At the r2SCAN+rVV10 level, Ga3Sc10Sb3 in P-62m shows an elongation of the Wulff shape of 1, a Wulff shape flatness of 1.23, an area fraction of the dominant facet family in the Wulff shape of 37 %, a ⟨γ⟩_Wulff of 1.43 J m-2, a formation energy of a 5-nanometer particle of -0.580 eV per atom and a sphericity of the equilibrium crystal shape of 0.97.
According to r2SCAN meta-GGA, the (10-12) surface of 1H-CaAlSi in P-6m2 has a surface energy per unit area of 0.99 J m-2.
According to r2SCAN meta-GGA, neutral V_N in Hf5MgN5 in C2/m has a vacancy-induced change in total magnetic moment of 0.00 μ_B.
According to r2SCAN meta-GGA, MgCa3 in P4/mmm has a mean energy for a set of vacant lattice sites of 1.13 eV.
According to r2SCAN+rVV10, the (33-1) surface of Zn2CdSe3 in Cc has a surface energy per unit area of 0.52 J m-2.
At the RPBE level, the (111) surface of ZnNi4Sc in F-43m shows a DFT (RPBE) adsorption energy for H* of -0.59 eV, a DFT (RPBE) adsorption energy for S* of -1.886 eV and a ΔE_H* − ΔE_S* (RPBE) of 1.30 eV.
At the r2SCAN meta-GGA level, Fe2Bi5O12 in C2/m shows a V/N of 13.7 A^3/atom.
According to HSE06 hybrid DFT, Sn16ZnSr15O48 in I-42m has a computed energy gap including spin-orbit interaction of 3.47 eV, a density of 6.43 g/cm³ and a ΔE vs. competing phases of 19 meV per atom.
According to r2SCAN meta-GGA, GdNa3I2Br4 in C2 has a formation energy of -1.80 eV per atom.
At the r2SCAN meta-GGA level, H_i in Al9Ir3Dy2 in Cmcm (remark: 4f moments left out) shows an interstitial hydrogen binding energy of 0.46 eV, a relaxation volume of one H interstitial of 0.9 Å³ and a change in the cell's net magnetic moment due to a single hydrogen interstitial of 0.00 μ_B.
According to r2SCAN meta-GGA, Be4MoTa in P-3m1 has a formation energy of -0.28 eV per atom.
At the HSE06 hybrid DFT level, LaSc3Te6 in P21/m shows a computed band gap Eg of 0.49 eV.
At the r2SCAN+rVV10 level, the (041) surface of europium(III) iodide (EuI3) in Cmcm shows a work function Φ of 6.44 eV.
At the r2SCAN meta-GGA level, calcium indate (CaIn2O4) in Pnma shows an elongation of the Wulff shape of 1.03, a Wulff shape flatness of 1.01, an area fraction of the dominant facet family in the Wulff shape of 40 %, a ⟨γ⟩_Wulff of 1.32 J m-2, a formation energy of a 5-nanometer particle of -2.132 eV per atom and a sphericity of the equilibrium crystal shape of 0.941.
At the r2SCAN meta-GGA level, W8Mo in I4/mmm shows a net magnetic moment μ of 0.00 Bohr magnetons per atom.
According to r2SCAN meta-GGA, ferroelectric LiTaO3 in R3c has a density of 7.45 g/cm³, a ΔE vs. competing phases of -38 meV per atom and a cohesive energy of the solid of 6.56 eV per atom. In the lab, it shows a density of 7.454 g/cm³ (R3c).
At the HSE06 hybrid DFT level, bastnäsite-type yttrium fluorocarbonate shows a net magnetic moment μ of 0.00 Bohr magnetons per atom.
According to r2SCAN meta-GGA, the (11-20) surface of ZnRh4Sc3 in R-3m has a surface energy per unit area of 1.84 J m-2.
According to RPBE, the (100) surface of Sn2La5Te2 in Cmce has a DFT (RPBE) adsorption energy for H* of -0.75 eV, a RPBE Ead(OH) of -2.12 eV and an energy of adsorption of H minus that of OH using the Hammer–Hansen–Nørskov revised PBE (RPBE) functional of 1.37 eV.
According to QSGW with the vertex, CuAu-I-type GaSb0.5As0.5 has an Eg (QSGW with vertex corrections) of 0.87 eV and an Eg^dir (QSGW + vertex) of 0.87 eV. In the lab, GaSb0.5As0.5 (alloy, F-43m) shows a band gap of 0.81 eV.
At the r2SCAN, against HSE06's band edges level, Ga on Hf's site in PbHfS3 in Pnma (remark: relaxed again to a volume 9% larger than its try's) shows a donor energy level below the bottom of the conduction band of 1.56 eV, an ionisation energy of the defect's deepest level with respect to the closer band edge of 0.60 eV and a Ga acceptor level above the valence band maximum of 0.60 eV.
At the r2SCAN+rVV10 level, the (10-10) surface of SnSc3N2 in P63/mmc shows a work function Φ of 3.15 eV.
According to r2SCAN+rVV10, tricalcium aluminate (Ca3Al2O6) in I4/mmm has a formation energy of -3.31 eV per atom. Experimentally, Ca3Al2O6 (Pa-3) has a formation enthalpy of -857.5 kcal/mol (298 K).
At the r2SCAN meta-GGA level, Ag2Sr3 in P4/mbm shows a B0 of 25 GPa.
At the r2SCAN meta-GGA level, Mg4ZnO5 in I4/m shows a density of 4.31 g/cm³, a ΔE vs. competing phases of 17 meV per atom and a cohesive energy of the solid of 4.94 eV per atom.
According to r2SCAN+rVV10, Li4Ge5O12 in P-1 has a B0 of 93 GPa.
According to r2SCAN+rVV10, the (10-17) surface of Ca2PI in R-3m has a surface energy per unit area of 0.56 J m-2.
According to HSE06 hybrid DFT, Ag2ZnSiS4 in Pc has a V/N of 21.2 A^3/atom.
At the the study of doping limits (r2SCAN, against HSE06's band edges) level, LaAs2P3 in P21/m shows a depth of the n-type pinning level below the bottom of the conduction band of -0.46 eV, a p-type dopability limit above the valence band edge of -1.14 eV and a lesser of the p-type doping limit above EV and the n-type doping limit below EC of -1.14 eV.
At the the study of doping limits (r2SCAN, against HSE06's band edges) level, Nd2O4 in C2/m shows a p-type dopability limit above the valence band edge of 0.40 eV.
According to r2SCAN+rVV10, In2SeS in R3m has a B0 of 30 GPa.
According to r2SCAN+rVV10, TiZnGa2 in P4/mmm has a density of 7.14 g/cm³, a ΔE vs. competing phases of -8 meV per atom, a cohesive energy of the solid of 3.60 eV per atom and a DOS at EF of 0.26 per eV per atom.